According to r2SCAN meta-GGA, TlBeCrS<sub>3</sub> in Cmcm has an electron m* (∥ c) of 0.40 m0, an a-axis electron effective mass of 5.5 m0 and a m<sub>e</sub>*[010] of 19 m0.

At the r2SCAN+rVV10 level, RbLaSiS<sub>4</sub> in Pnma shows a m<sub>e</sub>*[010] of 1.1 m0 and an electron m* (∥ c) of 1.9 m0.